According to the study of doping limits (r2SCAN, against HSE06's band edges), CaPrAlO4 (I4mm) has an n-type doping limit (E$_{CBM}$ − E$_{F}$) of -0.01 eV and a p-type doping limit relative to the valence band maximum of 1.35 eV.

At the the study of adsorption in HSE06+D4 (starting from r2SCAN's structures) level, the (0001) surface of SrCaZr2O6 (R-3) shows a fluorine adsorption energy E$_{ads}$ at the HSE06-D4 level of 1.43 eV.

According to r2SCAN, Zr$_{2}$Ti$_{2}$N$_{3}$ (Cmmm, No. 65) has a net spin moment of 0.00 Bohr magnetons per atom.

At the r2SCAN level, ordered MgIn$_{0.25}$Ga$_{1.75}$Te$_{4}$ (001) (P$\bar{4}$, No. 81) shows a surface energy of 0.35 J/m2.

According to r2SCAN, Cr2Mn2SiB4 (Immm) has a compression modulus of 262 GPa.

According to r2SCAN, NaSr$_{2}$YMg$_{8}$N$_{8}$ (C2/m, No. 12) has a shear modulus μ of 77 GPa and a modulus of elasticity of 186 GPa.

Experimentally, Lu2Si2O7 (C2/m) has a density of 6.23 g/cm³ (thortveitite type, monoclinic). According to r2SCAN+rVV10, lutetium disilicate (C2/m, No. 12) has a calculated density of 6.25 g/cm3, an energy above the convex hull of competing phases of -20 meV atom⁻¹ and an energy of cohesion of 7.02 eV atom⁻¹.

According to PBEsol, Na$_{2}$B$_{4}$N$_{5}$H (Pnma, No. 62) has a net spin moment of 0.00 Bohr magnetons per atom.

According to r2SCAN+rVV10, VTc$_{2}$Ge (210) (Fm$\bar{3}$m, No. 225) has a surface energy of 3.08 J/m2.

At the r2SCAN level, Hf$_{3}$Pd$_{4}$As$_{4}$ (Pm, No. 6) shows a compression modulus of 137 GPa.

According to r2SCAN+rVV10, Mg$_{3}$In$_{2}$Cl$_{8}$ (R$\bar{3}$m, No. 166) has a compression modulus of 15 GPa.

At the r2SCANh level, ZnUHf22O24N16 (Pm) shows a calculated density of 9.00 g/cm3.

At the r2SCAN level, LaTiGe$_{3}$ (P6$_{3}$/mmc, No. 194) shows a calculated density of 6.58 g/cm3, an energy above the convex hull of competing phases of -55 meV atom⁻¹, an energy of cohesion of 4.83 eV atom⁻¹ and a D(E$_{F}$) of 0.25 per eV per atom.

At the HSE06 level, Sr$_{2}$RhTaO$_{6}$ (P2$_{1}$/c, No. 14) shows a theoretical minimum vertical gap between the valence and conduction bands of 3.12 eV and a theoretical band-gap energy (incl. SOC) of 3.08 eV.

According to r2SCAN+U+rVV10, delafossite copper(I) gallium oxide (R$\bar{3}$m, No. 166) has an E$_{form}$ of -1.61 eV atom⁻¹.

At the r2SCAN+rVV10 level, Y$_{3}$AgSiSe$_{7}$ (R3, No. 146) shows a compression modulus of 44 GPa.

At the r2SCAN level, MgPd2Ga (P63/mmc) shows an atomic volume of 16.5 Å³ per atom.

According to r2SCAN, BaLaAlHfO6 (F-43m) has an E$_{form}$ of -3.56 eV atom⁻¹.

At the r2SCAN level, Sc2Hf3MoN6 (C2/m) shows a compression modulus of 259 GPa.

At the r2SCAN level, Ta$_{7}$Pb$_{2}$C$_{6}$ (P$\bar{3}$m1, No. 164) shows an atomic volume of 14.2 Å³ per atom.

At the r2SCAN level, the (11-1) surface of Sm2Ru2Sn (C2/c) (remark: on (11−1), next to Ru and Sm) shows an energy barrier for N$_{2}$ dissociation from the molecularly adsorbed state (r²SCAN) of 1.26 eV and a r²SCAN co-adsorption energy of adjacent N$_{2}$ fragments of -2.27 eV.

At the r2SCAN level, Y$_{7}$Ga$_{16}$Sb (110) (Cm, No. 8) shows a surface energy of 1.00 J/m2.

According to r2SCAN, LiTiTa$_{3}$N$_{5}$ (C2/m, No. 12) has a calculated density of 10.98 g/cm3, an energy of cohesion of 6.81 eV atom⁻¹ and a D(E$_{F}$) of 0.153 per eV per atom.

At the r2SCAN level, PaPdGa$_{4}$Sn (P4/mmm, No. 123) shows a net spin moment of 0.00 Bohr magnetons per atom.

At the r2SCAN level, Pt2InGa (P-6m2) shows an atomic volume of 18.6 Å³ per atom.

At the r2SCAN level, the (301) surface of Pd8Ge (I4/mmm) shows a workfunction of 5.05 eV.

At the HSE06 level, Fr$_{3}$SbTe$_{3}$ (R3m, No. 160) shows a theoretical minimum vertical gap between the valence and conduction bands of 1.93 eV and a theoretical band-gap energy (incl. SOC) of 1.66 eV.

According to TASK, AlNbO$_{3}$ (P$\bar{6}$m2, No. 187) has a theoretical band gap E$_{g}$ of 1.83 eV.

According to r2SCAN, Tl$_{2}$Ca$_{2}$Te$_{3}$ (R$\bar{3}$m, No. 166) has an atomic volume of 34.6 Å³ per atom.

At the r2SCAN level, Zr$_{3}$CoAl$_{5}$ (P$\bar{3}$m1, No. 164) shows an atomic volume of 17.0 Å³ per atom.

According to r2SCAN, Sm4IrTl (F-43m) has an atomic volume of 28.0 Å³ per atom.

According to r2SCAN, BaSc$_{2}$Zr$_{3}$C$_{5}$ (C2/m, No. 12) has an E$_{form}$ of -0.60 eV atom⁻¹.